Simulation summary

Calculations on a Ga atom (bonded to 4 O; 2.55 Å from the defect) at an O vacancy holding two H (charge 0; as one H on metal and a hydroxyl; the missing O was bonded to 3 In; nearest metals In at 2.0 Å, In at 2.1 Å, In at 2.3 Å, Zn at 3.0 Å and Zn at 3.2 Å) in amorphous InGaZnO4 with HSE06 on r²SCAN geometries (remark: such values missed their lab check; a learned potential made the glass; it may ionize in a larger cell; includes a lasting rearrangement of the glass) yield a ⁷¹Ga quadrupole coupling constant (C_Q) of 22.4 MHz.